According to binary-encounter-Bethe (BEB) theory on G0W0 levels//ωB97X-D3(BJ), gaseous BH2(SMe) (name: (methanethiolato)borane) (remark: not checked against measurements) has a total ionization cross section at an incident electron energy of 100 eV of 9.16 Å², a total ionization cross section at an incident electron energy of 200 eV of 6.97 Å², a total ionization cross section at an incident electron energy of 500 eV of 3.96 Å² and a total ionization cross section at an incident electron energy of 1000 eV of 2.37 Å².
According to binary-encounter-Bethe (BEB) theory on Hartree-Fock orbitals with an ωB97M-V threshold, gaseous La(OMe)3 (name: trimethoxolanthanum) (remark: not checked against measurements) has a Maxwellian-averaged ionization rate coefficient at an electron temperature of 2 eV of 5.9e-16 m³/s, a Maxwellian-averaged ionization rate coefficient at an electron temperature of 3 eV of 4.3e-15 m³/s and a Maxwellian-averaged ionization rate coefficient at an electron temperature of 5 eV of 2.6e-14 m³/s.